r2SCAN molecular dynamics run on amorphous SiO2 (1.4 free OH nm⁻²), one impact of a neutral 50 eV Ar atom, incident at 30° from the normal, on a line that passes 1.65 Å from O 0.6 Å below the top and 1.90 Å from Si 1.2 Å below the top, slab at 0 K, depths below the host's highest atom, negative above it (remark: one trajectory, not a mean; a learned potential made the glass) finished: nearest-neighbor distance of the projectile at t = 0.8 fs = 3.35 Å, nearest-neighbor distance of the projectile at t = 5 fs = 2.80 Å, nearest-neighbor distance of the projectile at t = 9.2 fs = 2.32 Å, nearest-neighbor distance of the projectile at t = 13.5 fs = 1.97 Å, nearest-neighbor distance of the projectile at t = 17.8 fs = 1.91 Å, nearest-neighbor distance of the projectile at t = 22.3 fs = 2.11 Å